First-principles data

With transition-state theory on HSE06-D3(BJ)//r²SCAN+rVV10, we obtain for the reaction Sn-O-H* + ZnEt2 → Sn-O-ZnEt* + C2H6 (next cycle's ligand exchange; following O-H* + SnCl4 → O-SnCl3* + HCl and then O-SnCl3* + H2O → O-SnCl2(OH)* + HCl and then O-SnCl2(OH)* + H2O → O-SnCl(OH)2* + HCl and then O-SnCl(OH)2* + H2O → O-Sn(OH)3* + HCl; the grafted Sn is bonded to one O and one OH of the surface) on (101) surface of α-cristobalite SiO2 with 4.9 Q³ silanols per nm² (1.63 nm² cell) (remark: r2SCAN+rVV10 missed its lab check on barriers; the starting surface has a lower form) a log10 of the reaction rate per free site (s⁻¹) from the gas phase at 1 Torr and 100 °C of 1.9, a log10 of the reaction rate per free site (s⁻¹) from the gas phase at 1 Torr and 200 °C of 1.7, a log10 of the reaction rate per free site (s⁻¹) from the gas phase at 1 Torr and 300 °C of 1.6, a log10 of the reaction rate per free site (s⁻¹) from the gas phase at 1 Torr and 400 °C of 1.5, a log10 k for the surface reaction of the adsorbed reactant (k in s⁻¹, 100 °C) of 3.6 and a log10 k for the surface reaction of the adsorbed reactant (k in s⁻¹, 200 °C) of 5.6. With transition-state theory on r²SCAN+rVV10, we obtain for the etch step (*Ge)2(*GeH)Ge• + C2F6(g) → (*Ge)2(*GeH)GeF + CF3(CF2)(g) (the dangling bond taking F from C2F6) on H/Ge(100)-(2×1) with H-Ge-Ge-H dimers (1.28 nm² cell) (remark: this method missed its lab check on barriers; semilocal DFT tends to lower or remove radicals' barriers) a log10 of the reaction rate per free site in s⁻¹ from the gas phase at 1 Torr and 25 °C of -15.7, a log10 of the reaction rate per free site in s⁻¹ from the gas phase at 1 Torr and 250 °C of -7.8, a log10 of the reaction rate per free site in s⁻¹ from the gas phase at 1 Torr and 600 °C of -3.4, a log₁₀ of the surface reaction rate constant k (s⁻¹) from the adsorbed state at 25 °C of -8.3, a log₁₀ of the surface reaction rate constant k (s⁻¹) from the adsorbed state at 250 °C of 1.0 and a log₁₀ of the surface reaction rate constant k (s⁻¹) from the adsorbed state at 600 °C of 6.0. Calculations on the etch step (*N)2(*NH)SiF + HF(g) → (*N)(*NH)SiF2 + *NH (HF breaking the Si-N back bond (to *N), with a neighbouring group of the surface as the proton's relay) on amorphous Si3N4 with 4.3 NH2 and 4.3 NH per nm² (at the Si that starts bonded to F at 1.61, N at 1.70, N at 1.78 and N at 1.82 Å, whose 1.82 Å bond breaks, 1.16 nm² cell) with transition-state theory on r²SCAN+rVV10 (remark: this method missed its lab check on barriers; its edge-sharing tetrahedra may be unusually reactive; one patch of a glass that a learned potential made; one site of one small amorphous model; the surface is metastable, as it has a lower form) yield a log10 of the reaction rate per free site in s⁻¹ from the gas phase at 1 Torr and 250 °C of -0.8, a log10 of the reaction rate per free site in s⁻¹ from the gas phase at 1 Torr and 600 °C of 0.2, a decimal logarithm of the rate constant for barrier crossing from an intermediate, k in s⁻¹, 25 °C of -2.7, a decimal logarithm of the rate constant for barrier crossing from an intermediate, k in s⁻¹, 250 °C of 4.1 and a decimal logarithm of the rate constant for barrier crossing from an intermediate, k in s⁻¹, 600 °C of 7.8.